Computed values

compound	symmetry	system	functional	remark	result
BaIr4In6	-	(001) thin film, thickness ≈ 10 Å, indices referred to the ordered cell	optB88-vdW	-	N(E) within ~0.2 eV of E_F 0.703 states/eV per atom
tetragonal NbNi2(001)	I4/mmm	11.7-Å-thick slab	MS1	doubtful: the average over energy may be far from the value at the Fermi level itself, and can even change the other way	N(E) within ~0.2 eV of E_F 0.717 states/eV per atom
ScZrRuCo	F-43m	(110) surface, 8.9 Å film	r2SCAN+rVV10	-	N(E) within ~0.2 eV of E_F 0.807 states/eV per atom
tetragonal LuPb2(101)	I4/mmm	7.3-Å-thick slab	r2SCAN meta-GGA	-	N(E) within ~0.2 eV of E_F 0.815 states/eV per atom
Au2Cu	-	(001) film, about 11 Å thick, with Pd for the outermost Au	DFT (PBEsol)	-	N(E) within ~0.2 eV of E_F 0.513 states/eV per atom
tetragonal Au2AgZn(110)	P4/mmm	10.4-Å-thick slab	r2SCAN meta-GGA	doubtful	N(E) within ~0.2 eV of E_F 0.213 states/eV per atom
hexagonal Mn3Fe(10-11)	P63/mmc	11.5-Å-thick slab	MS1	-	N(E) within ~0.2 eV of E_F 1.260 states/eV per atom
FeRh2Al8	-	(001) film, about 11 Å thick (on the ordered crystal's own axes)	HISS	not the ground state	N(E) within ~0.2 eV of E_F 0.206 states/eV per atom; maximum spin magnetic moment on a single atom 2.385 Bohr magnetons
Zr2NbIn	-	(110) film, about 12 Å thick, with Sn for the outermost In	rev-vdW-DF2	-	N(E) within ~0.2 eV of E_F 1.188 states/eV per atom
rhombohedral BaNi2Si(11-20)	R-3m	12.0-Å-thick slab	r2SCAN meta-GGA	-	N(E) within ~0.2 eV of E_F 0.617 states/eV per atom
Ni3GeSi2	-	(001) film, about 8 Å thick ({101} on the underlying tetragonal axes), with Pd for the outermost Ni	HSE12s	-	N(E) within ~0.2 eV of E_F 0.372 states/eV per atom
monoclinic Ca8Ga2Si(100)	C2/m	8.5-Å-thick slab	BEEF-vdW	-	N(E) within ~0.2 eV of E_F 0.987 states/eV per atom
rhombohedral Ta4C2N(11-20)	R-3m	4.7-Å-thick slab	DFT (PBEsol)	-	N(E) within ~0.2 eV of E_F 0.609 states/eV per atom
tetragonal YTe2(100)	P4/nmm	19.7-Å-thick slab	HSE06 hybrid DFT	doubtful	N(E) within ~0.2 eV of E_F 0.202 states/eV per atom
InBi2Se4	R-3m	sheet, 1 layer	DFT-LDA	-	N(E) within ~0.2 eV of E_F 0.666 states/eV per atom
tetragonal TaAuAl	P4/nmm	-	HSE06 hybrid DFT	-	N(E) within ~0.2 eV of E_F 0.369 states/eV per atom
cubic Sc2Rh6B(111)	Fm-3m	13.7-Å-thick slab	HSE06 hybrid DFT	-	N(E) within ~0.2 eV of E_F 0.577 states/eV per atom
tetragonal HfTaSi(100)	P4/nmm	9.5-Å-thick slab	HSE06 hybrid DFT	-	N(E) within ~0.2 eV of E_F 0.635 states/eV per atom
tetragonal Fe2PtPd(110)	P4/mmm	9.5-Å-thick slab	r2SCAN meta-GGA	-	N(E) within ~0.2 eV of E_F 0.718 states/eV per atom; spin polarization near E_F -56.48 %; maximum spin magnetic moment on a single atom 3.327 Bohr magnetons
tetragonal CrNi5	P4/mmm	-	r2SCAN-L	-	N(E) within ~0.2 eV of E_F 1.323 states/eV per atom; spin polarization near E_F -45.30 %; maximum spin magnetic moment on a single atom 0.698 Bohr magnetons
tetragonal NbMo(100)	P4/nmm	9.0-Å-thick slab	r2SCAN+SOC	doubtful	N(E) within ~0.2 eV of E_F 0.870 states/eV per atom
monoclinic PtTa2Se6	C2/m	free-standing 2D crystal, 2 layers thick	r2SCAN+rVV10	-	N(E) within ~0.2 eV of E_F 0.153 states/eV per atom
orthorhombic Cu5Ge(100)	Cmmm	7.3-Å-thick slab	HISS	-	N(E) within ~0.2 eV of E_F 0.240 states/eV per atom
face-centered cubic Pd(311)	-	8.2-Å-thick slab	r2SCAN meta-GGA	-	N(E) within ~0.2 eV of E_F 1.980 states/eV per atom